Calculated properties

Formula	Case	Functional	Remark	Result
Pr-doped monoclinic HfO2 (P21/c) with Pr on 12.5% of cation sites and charge-compensating vacancies on 3.12% of O sites	no applied stress, one SQS realization with cell contents Hf28Pr4O62	r2SCAN meta-GGA	-	mean static k value at fixed strain 18.4; minimum principal value of the static relative permittivity tensor at fixed strain 15.8; intermediate principal low-frequency dielectric constant at constant strain, ionic plus electronic 18.9; largest principal static dielectric constant at fixed strain 20.5
the gas-phase reaction InH2(NMe2) → InH + HNMe2	-	CCSD(T)//PBE0-D3(BJ)	not checked against measurements	ΔH(298 K) of reaction 16.6 kJ/mol